Simulation summary

When Cl4 Er1 K1 (C2/c) is calculated with HSE06 hybrid DFT (remark: 4f levels left out), the calculated energy gap is 6.43 eV.